Computed values

Crystal  Case  Theory  Remark  Result
bare NiAl(110)  ordered monolayer of the alkyne C6H10 (R-C≡CH → RCC* + ½ H2, R = butyl)  r²SCAN+rVV10 on rev-vdW-DF2 geometries  not checked against measurements; a small difference, which magnifies errors  reaction energy per added molecule (on going from 3.46 to 4.33 per nm², negative if favourable) -2.2 eV
bare (010) facet of the β polymorph of Ga2O3  ordered monolayer of the thiol C12H26S (R-SH → RS* + H*, R = dodecyl, H* on a surface anion)  r²SCAN+rVV10 on rev-vdW-DF2 geometries  not checked against measurements; the uncoated surface has a lower, rebuilt form; a small difference, which magnifies errors; at one density or more, includes a rearrangement of the surface  reaction energy per added molecule (on going from 2.91 to 4.37 per nm², negative if favourable) -2.5 eV
pristine (111) facet of Al  ordered monolayer of the phosphonic acid C8H19O3P (R-PO(OH)2 → RPO3* + H2, R = octyl)  r²SCAN+rVV10 on rev-vdW-DF2 geometries  not checked against measurements; a thicker slab binds a little more weakly; a small difference, which magnifies errors  reaction energy per added molecule (on going from 3.63 to 4.15 per nm², negative if favourable) -4.1 eV
pristine (110) facet of Cu  ordered monolayer of the carboxylic acid C5H10O2 (R-COOH → RCOO* + ½ H2, R = butyl)  r²SCAN+rVV10 on rev-vdW-DF2 geometries  not checked against measurements; a thicker slab binds a little more weakly; a small difference, which magnifies errors  reaction energy per added molecule (on going from 3.72 to 4.46 per nm², negative if favourable) -1.8 eV; reaction energy per added molecule (on going from 4.46 to 5.58 per nm², negative if favourable) -1.5 eV